With r2SCAN+rVV10, we obtain for triclinic C₁₆H₁₆ClN₃O₄ (P1̄) an electron effective mass along a direction 22° from [111] of 26 mₑ.
With r2SCAN meta-GGA, we obtain for rhombohedral ZrCs₂Te₃O₁₂ (R3̄m) an in-plane (ab) electron effective mass of 0.52 mₑ and an effective electron mass in the c direction of 0.47 mₑ.
Calculations on C14H14Br4O5 (P-1) with r2SCAN+rVV10 yield an effective electron mass at 17° to the b* axis of 6.3 mₑ, an electron effective mass along a direction 11° from [111̄] of 7.0 mₑ and an effective electron mass at 21° to the a direction of 13 mₑ.
With r2SCAN+rVV10, we obtain for orthorhombic AlBiBa₂S₅ (Pnma) an effective electron mass in the b direction of 0.52 mₑ, an effective electron mass in the c direction of 1.2 mₑ and an effective electron mass in the a direction of 1.9 mₑ.